First-principles data

Task: estimate the PBEsol result for the (101) surface of U2O2Te (I4/mmm) (3.7 Å film) (remark: doubtful).
Answer: average DOS within approximately ±0.2 eV of the Fermi level 2.055 states/eV per atom and spin polarization P close to the Fermi level 97.13 %

Task: estimate the HSE06 result for the (11-20) face of trigonal MoTa2 (P-3m1) (thickness t = 9.1 Å).
Answer: average DOS within approximately ±0.2 eV of the Fermi level 0.754 states/eV per atom

Q: What does r²SCAN give for cubic CuCo2Nb (Fm-3m)?
A: The average DOS within approximately ±0.2 eV of the Fermi level is 0.340 states/eV per atom and the mean magnitude of the group velocity on the Fermi surface is 3.370 10⁵ m/s.

Q: What does SCAN+rVV10 give for tetragonal CuPdHf2 (P4/mmm)?
A: The average DOS within approximately ±0.2 eV of the Fermi level is 0.823 states/eV per atom and the mean magnitude of the group velocity on the Fermi surface is 3.497 10⁵ m/s.